Calculated properties

Hg5ZnS3Se3 (P3m1), Sb substituting for S (site 3 of 3), 1 in 9 | DFT (r2SCAN) | lattice constant a 4.221 Å | lattice constant c 21.05 Å | mean distance from the doped site to its 4 nearest neighbours 2.667 Å | change in volume per atom 1.671 %
CrB-type yttrium monosilicide, Sn_{Si} center, 1 out of 16 | DFT (r2SCAN) | lattice constant a 4.306 Å | lattice constant b 10.62 Å | lattice constant c 3.865 Å | mean distance from the doped site to its 2 nearest neighbours 2.697 Å | change in volume per atom 1.688 %
trigonal zirconium titanium molybdenum nitride Zr2TiMo3N6 (P312) | DFT (r2SCAN) | lattice constant a 5.079 Å | lattice constant c 5.727 Å
monoclinic intermetallic Sc2AgGa2 (C2/m), Ti_{Sc} center (next to 4 Ag and 6 Ga), 1 out of 12 | DFT (r2SCAN) | lattice constant a 10.36 Å | lattice constant b 4.220 Å | lattice constant c 9.686 Å | mean distance from the doped site to its 10 nearest neighbours 2.938 Å | change in volume per atom -1.180 %
tetragonal intermetallic RhCo2Ni9 (P4/mmm), Pt_{Rh} center, 1 out of 4 | DFT-PBEsol | lattice constant a 3.508 Å | lattice constant c 10.48 Å | mean distance from the doped site to its 12 nearest neighbours 2.533 Å | change in volume per atom 0.270 %
monoclinic ordered AlSCl0.5Br0.5 (Cm), N_{S} center (site 2 of 2), 1 out of 12 | r2SCAN+D3(BJ) | lattice constant a 13.68 Å | lattice constant b 3.641 Å | lattice constant c 6.629 Å | mean distance from the doped site to its 3 nearest neighbours 1.898 Å | change in volume per atom -1.780 %
cubic magnesium scandium oxide Mg2Sc6O (Fm-3m), Ca_{Mg} center, 1 out of 8 | DFT-PBEsol | lattice constant a 9.060 Å | mean distance from the doped site to its 12 nearest neighbours 3.257 Å | change in volume per atom 1.867 %
orthorhombic BaScAgS2Se (Cmcm) | hybrid DFT (HSE06) | lattice constant a 4.040 Å | lattice constant b 13.87 Å | lattice constant c 10.27 Å | density 5.000 g/cm³ | mean distance to the nearest neighbour 2.640 Å | shortest distance between two atoms 2.463 Å
tetragonal intermetallic AgGaAl5 (P4/mmm), Hg_{Ga} center, 1 out of 4 | DFT (r2SCAN) | lattice constant a 3.957 Å | lattice constant c 7.914 Å | mean distance from the doped site to its 12 nearest neighbours 2.894 Å | change in volume per atom 1.486 %
LaYO2 (R-3m) | DFT (r2SCAN) | lattice constant a 3.853 Å | lattice constant c 19.49 Å | density 5.164 g/cm³ | mean distance to the nearest neighbour 2.247 Å | mean distance from Y to its 2 nearest neighbours 2.172 Å
monoclinic intermetallic NiCu2Sn4 (C2/m) | DFT (r2SCAN) | lattice constant a 12.37 Å | lattice constant b 4.142 Å | lattice constant c 5.359 Å | density 8.275 g/cm³ | mean distance to the nearest neighbour 2.585 Å | β of the conventional cell 105.1 °
monoclinic intermetallic Fe3Al4 (C2/m) | DFT-PBEsol | lattice constant a 9.994 Å | lattice constant b 7.424 Å | lattice constant c 7.673 Å | density 5.022 g/cm³ | mean distance to the nearest neighbour 2.428 Å | β of the conventional cell 106.3 °
cubic intermetallic NbIrCu4 (F-43m) | DFT (r2SCAN) | lattice constant a 6.717 Å
Ca2BeN2 (I4/mmm), C substituting for N, 1 in 10 | DFT (r2SCAN) | lattice constant a 3.562 Å | lattice constant c 11.61 Å | mean distance from the doped site to its nearest neighbour 1.644 Å | change in volume per atom 1.391 %
tetragonal Rb2TeO2F4 (I4/m), Cs_{Rb} center, 1 out of 8 | DFT (r2SCAN) | lattice constant a 5.972 Å | lattice constant c 9.823 Å | mean distance from the doped site to its 8 nearest neighbours 3.121 Å | change in volume per atom 1.555 %
C15 TiCo2 (Fd-3m), Ge_{Ti} center, 1 out of 8 | DFT (r2SCAN) | lattice constant a 6.676 Å | change in volume per atom 4.515 %